Compound, Space group, Case, Method, Remark, Result, experiment
intermetallic Zr4Ru, "I4/m, #87", "(110)-oriented surface, 11.0 Å slab", GGA-PBEsol, -, mean density of states in a window of roughly ±0.2 eV centred on EF 1.002 states/eV per atom, -
VNi3Se4, P-43m, "Pt substituting for Ni, 1 in 12", GGA-PBEsol, -, lattice constant a 5.355 Å; mean dopant–neighbour distance over the 4 closest atoms 2.468 Å; per-atom volume change ΔV/V0 1.618 %, -
Ta4Ru2NiPdSn4, I-4, -, GGA-PBEsol, -, compression modulus 174 GPa, -
intermetallic TaW2Mo, "P4mm, #99", "(110)-oriented surface, 6.7 Å slab", r²SCAN, -, average distance from each atom to its closest neighbor 2.695 Å; film thickness measured between the outermost atomic centers 4.514 Å; minimum distance between any two atoms 2.652 Å, -
intermetallic Mg4CuZn, "I422, #97", "(100)-oriented surface, 6.5 Å slab", HSE, doubtful: it includes the strain energy of another functional's geometry, γ_surf 0.96 J m-2, -
ordered InP0.4Sb0.6, "Cm, #8", "V(P)⁰ defect (site 2 of 2), 40-atom simulation cell", r²SCAN, -, mean radial displacement of the defect's first coordination shell (positive outward) -0.118 Å; maximum atomic displacement in the host lattice 0.643 Å, -
VMoO5, Cm, "(010) surface, 7.4 Å film", HSE, -, calculated band gap Eg 0.54 eV, "bulk VMoO5 (P4/n): optical gap 0.9 eV (direct allowed plot, lower of two edges, photoacoustic spectroscopy)"
SrHF, P4/nmm, "O substituting for F, 1 in 8", vdW-DF2, "doubtful: the moment doesn't fit the electron count, so bands are partly filled on this k-mesh", total spin moment per cell 0.531 μB; largest local spin magnetic moment μ_spin 0.144 μB, -
Ti3AlN2, P63/mmc, "neutral N vacancy, 48-atom cell, from the pure elements", PET-OMat-S (machine-learned potential), -, ΔEf 3.54 eV, -
stannite Cu2ZnSiTe4, I-42m, "Hf substituting for Cu, 1 in 10", HSE, -, calculated widest gap in the density of states around EF 0.825 eV, "undoped Cu2ZnSiTe4 (stannite, I-42m): band gap 1.47 eV (300 K, direct)"
intermetallic FeNi4, -, "(100) surface slab, ≈7-Å-thick layer, film plane {211} in the underlying cubic frame, outermost Ni exchanged for Pt", DFT-LDA, -, mean density of states in a window of roughly ±0.2 eV centred on EF 1.418 states/eV per atom; DOS spin polarization near EF -52.19 %; largest local spin magnetic moment μ_spin 2.665 μB, -
niobium gallium antimonide (Nb5Ga2Sb), "I4/mcm, #140", "V(Nb)⁰ defect (11-fold site), 32-atom simulation cell", SOGGA, -, mean density of states in a window of roughly ±0.4 eV centred on EF 0.532 states/eV per atom, -
lithium rhodium selenide (LiRhSe2), "P-3m1, #164", "(10-10)-oriented surface, 16.3 Å slab", HSE, doubtful: it includes the strain energy of another functional's geometry, γ_surf 0.80 J m-2, -
intermetallic Ti3Co2Au3, "P-62m, #189", "(10-10)-oriented surface, 5.9 Å slab", DFT-LDA, doubtful: it includes the strain energy of another functional's geometry, γ_surf 2.67 J m-2, -
I, P2/c, "neutral I interstitial, 32-atom cell", r2SCAN+D3(BJ), -, largest local spin magnetic moment μ_spin 0.099 μB, -
Pt2Ag, P-3m1, "(0001) surface, 14.0 Å film", r2SCAN+SOC, doubtful: it includes the strain energy of another functional's geometry, γ_surf 1.20 J m-2, -